Computed values

PtCuAl(110) surface (F-43m), film thickness 4.1 Å by r2SCAN → work function φ 4.62 eV
HfZrSe3Te (P-3m1) by HSE06+D3(BJ) → electronic DOS in a window of about ±0.4 eV centered on the Fermi energy 0.131 states/eV per atom
Ti2WRu(110) surface (P4/mmm), film thickness 8.7 Å by PBEsol → electronic DOS in a window of about ±0.2 eV centered on the Fermi energy 1.238 states/eV per atom
A15-type V3Ge, Be on the Ge site, 1/8 substitution by TM (remark: doubtful: it includes the strain energy of another functional's geometry) → substitution energy 2.15 eV
Mo3Cr (P4/mmm), (110) surface, 4.3 Å film by HSE06 (remark: doubtful) → electronic DOS in a window of about ±0.2 eV centered on the Fermi energy 0.880 states/eV per atom
Pt3Ag2, (0001) film, about 12 Å thick, with Ni for the outermost Pt by rev-vdW-DF2 → electronic DOS in a window of about ±0.2 eV centered on the Fermi energy 1.606 states/eV per atom, spin polarization near E_F -76.07 %, maximum local spin moment 0.572 μB
Ni2Zr3Ge4(010) surface (C2/m), film thickness 8.0 Å by r2SCAN+rVV10 (remark: doubtful: it includes the strain energy of another functional's geometry) → E_surf 1.83 J m-2
Pd2B (Pnnm) by HSE06 → electronic DOS in a window of about ±0.4 eV centered on the Fermi energy 0.206 states/eV per atom
Ta2Nb3C2N3 (P3m1) by mBEEF → electronic DOS in a window of about ±0.4 eV centered on the Fermi energy 0.432 states/eV per atom
In6PSb5(100) surface (C2), film thickness 13.6 Å by SevenNet-0+D3(BJ) (machine-learned potential) → E_surf 0.49 J m-2
Au7GaSn2Sb2 (I4/mmm) by BEEF-vdW → electronic DOS in a window of about ±0.4 eV centered on the Fermi energy 0.445 states/eV per atom
RhPCl2 (P3m1), 2D form, number of layers: 1 by HSE06+D3 → calculated smallest valence-to-conduction band gap at the same k-point 3.644 eV
Sc2InSe(11-20) surface (R-3m), film thickness 5.4 Å by HSE06 → electronic DOS in a window of about ±0.2 eV centered on the Fermi energy 0.551 states/eV per atom
Ta3Fe (Pm-3n) by HISS → calculated band-gap energy 0.00 eV
SnGe4C(010) surface (Cm), film thickness 5.7 Å by PBEsol → calculated band-gap energy 0.00 eV
Rh3BSn (P4/mbm) by BEEF-vdW (remark: doubtful: it includes the strain energy of another functional's geometry) → formation enthalpy -0.42 eV/atom
HfAuZn4 (Cmmm) by r2SCAN → electronic DOS in a window of about ±0.4 eV centered on the Fermi energy 0.335 states/eV per atom
ZrTaNbMoS8 (Pmm2) by rVV10 (remark: doubtful: two programs disagree under rVV10) → electronic DOS in a window of about ±0.4 eV centered on the Fermi energy 0.492 states/eV per atom
AlPS4 (C2/m) by HSE06+D3(BJ) → calculated width of the largest electronic gap close to E_F 2.999 eV, calculated E_LUMO − E_HOMO 2.999 eV
ZrPd6Zn (P4/mmm), neutral O at an interstitial site, 32-site supercell, all Δμ = 0 relative to the elemental phases by r2SCAN → formation enthalpy -0.83 eV
O1-NiO2 (P-3m1), P substituting for O, 1 in 18 by r2SCAN+D3(BJ) → cell spin magnetic moment 1 μB, maximum local spin moment 0.377 μB
CuSn2GaO4(100) surface (C2/m), film thickness 16.9 Å by PBEsol → conduction band minimum below the vacuum level 3.45 eV
NbW2Mo (Immm), (010) surface, 9.0 Å film by MS0 → electronic DOS in a window of about ±0.2 eV centered on the Fermi energy 0.668 states/eV per atom
In7GaAs7Sb (Cm) by HSE06 → calculated width of the largest electronic gap close to E_F 0.360 eV, calculated E_LUMO − E_HOMO 0.360 eV